[HSE] Ag4CdHgSn2S4Se4 [P1], at 2 GPa: cell volume per atom = 25.5 Å³/atom